Calculated properties

Sc3TiN2 (space group P63/mmc), at 6 GPa by LAK -> density of states within about 0.4 eV of the Fermi level 0.575 states/eV per atom
AgSn2Sb (space group R-3m) by DFT (PBEsol) -> density of states within about 0.4 eV of the Fermi level 0.453 states/eV per atom
ScTi2Mn3 (space group P4/mmm) by DFT (PBEsol) -> density 6.137 g/cm³, mean distance to the nearest neighbour 2.566 Å, lattice constant a 3.009 Å, lattice constant c 9.127 Å, mean distance from the Mn site to its first shell of neighbours 2.756 Å
MnCo4Pd4 (space group I4/mmm), on the lattice of MnCo4Ni4 by HSE06 hybrid DFT -> net magnetic moment 1.43 μB/atom
Ba4Zn2N2AsP (space group Pm) by MACE-MPA-0+D3(BJ) (machine-learned potential) -> shear modulus (Hill average) 22.19 GPa, Young's modulus (Hill average) 57.21 GPa, Poisson's ratio (Hill average) 0.289, longitudinal speed of sound in a polycrystal 3.702 km/s, transverse speed of sound in a polycrystal 2.017 km/s, elastic Debye temperature 229.8 K
Sc5AgSe8 (space group I-4) by HSE06 hybrid DFT -> volume 23.6 Å³/atom
PbGe3Te4 (space group Pm) by evGW0@r²SCAN (remark: doubtful: the cells may differ in a second way, such as a distortion that only some of them made, so their differences needn't come from the stated change) -> calculated band gap 0.59 eV
Mn3Pt (space group P63/mmc) by DFT (PBEsol) -> density of states within about 0.2 eV of the Fermi level 0.563 states/eV per atom
ScMnC2 (space group P4/nmm) by DFT (PBEsol) -> net magnetic moment 0.26 μB/atom
Zr2CuAu3 (space group P4mm) by MACE-MPA-0 (machine-learned potential) -> volume 18.4 Å³/atom
Hf3Ni4Si4 (space group Immm) by r2SCAN meta-GGA -> formation energy -0.88 eV/atom
PbAl2ZrO6 (space group R32) by DFT (PBEsol) -> hole mass (harmonic mean over directions) 1.238 m_e
Au2CdGeS4 (space group Pmn21), +1.6% equibiaxial strain in (100) by DFT (PBEsol) (remark: doubtful) -> hole mass (harmonic mean over directions) 0.731 m_e
FeSi-type chromium monogermanide, +1.5% axial strain in the [111] direction by PBEsol+DMFT -> largest lasting moment of a d shell in the paramagnet 0.981 μB, largest instantaneous moment of a d shell 2.227 μB, mass enhancement of the quasiparticles 2.001
Zr2Nb2Ge3 (space group C2/m), +1.5% equibiaxial strain in (001) by HISS+SOC -> calculated band gap 0.00 eV
Na3PuO4 (space group Fmmm), +1.2% equibiaxial strain in (001) by DFT (PBEsol) -> lowest optical phonon at the zone centre (negative if imaginary) 30.64 cm⁻¹
TiNbW2Al12 (space group Pmmm) by HSE06 hybrid DFT -> volume 15.2 Å³/atom
ZrCo5 (space group F-43m), -3.6% axial strain in the [111] direction by PBEsol+DMFT -> largest lasting moment of a d shell in the paramagnet 1.351 μB, largest instantaneous moment of a d shell 1.761 μB, mass enhancement of the quasiparticles 2.683
KLiAgAs (space group R3m) by MACE-MPA-0 (machine-learned potential) -> lowest optical phonon at the zone centre (negative if imaginary) 55.24 cm⁻¹
Au3InBi (space group P3m1), +3% equibiaxial strain in (0001) by HSE06 hybrid DFT -> calculated band gap 0.00 eV
Hf3Ti3CoSeS (space group P-6) by DFT (PBEsol) -> density of states within about 0.2 eV of the Fermi level 0.612 states/eV per atom
MnFe3PtNi3 (space group Cm) by PBEsol+DMFT (remark: not the ground state) -> calculated band gap 0.00 eV
La2Sc4As2S (space group Cm), -2.4% equibiaxial strain in (001), other strain components zero by PET-OMat-S (machine-learned potential) -> energy relative to the unstrained cell 12.07 meV/atom, mean in-plane stress, positive in tension -3.498 GPa
PdGaCl6 (space group P-1) by PET-MAD-S 1.6 (machine-learned potential) -> formation energy -0.82 eV/atom
Ba4AsTe2Br (space group I4/mmm), at the lattice parameters of Ba4SbTe2Br by PET-OMAD-S+D3(BJ) (machine-learned potential) -> elastic constant C44 11.46 GPa, Poisson's ratio (Hill average) 0.240, longitudinal speed of sound in a polycrystal 3.172 km/s, transverse speed of sound in a polycrystal 1.856 km/s, elastic Debye temperature 179.9 K
PtGa (space group R-3m) by DFT-LDA -> density of states within about 0.2 eV of the Fermi level 0.345 states/eV per atom, mean Fermi velocity 8.732 10⁵ m/s
Ni3Au2AgPb2 (space group Amm2) by r2SCAN meta-GGA -> formation energy 0.21 eV/atom
CrCoPt6 (space group P4mm), +2% equibiaxial strain in (001) by r²SCAN+rVV10 -> density of states within about 0.4 eV of the Fermi level 1.005 states/eV per atom, largest spin moment on one atom 3.263 μB
wolframite-type nickel molybdate, uniaxially strained by +1.6% along [010], zero transverse strain by HSE06 hybrid DFT -> mean distance to the nearest neighbour 1.852 Å, shortest distance from Ni to its first shell of neighbours 2.049 Å, longest distance from Ni to its first shell of neighbours 2.140 Å
ordered PdGe0.5Si0.5 (space group Pmc21) by MACE-MPA-0 (machine-learned potential) -> formation energy -0.49 eV/atom
SnZnSSe (space group P3m1), +1% equibiaxial strain in (0001) by DD-RSH-CAM -> calculated band gap 1.51 eV
ScHfMn4 (space group P4/mmm), at the lattice parameters of ScTiMn4 by DFT (PBEsol) -> mean distance to the nearest neighbour 2.444 Å, mean distance from the Hf site to its 14 nearest neighbours 2.805 Å